Calculated properties

BiU3O4 (space group P4/mmm) | r²SCAN+U | nearest-neighbour U–O distance: 2.33 Å | nearest-neighbour Bi–U distance: 3.49 Å